{"formula": "amorphous SiO2 with 4.1 OH per nm², carrying the product of Ru(chd)(CO)3 → Ru(chd)(CO)2* + CO", "case": "H2 adsorbed, 1.45 nm² cell", "xc": "rev-vdW-DF2//r²SCAN+rVV10", "remark": "not checked against measurements; one patch of a glass that a learned potential made; the precursor's own reaction is doubtful; the slab has a lower form", "adsorption energy for molecular (undissociated) adsorption, negative if favorable [eV]": 0.01}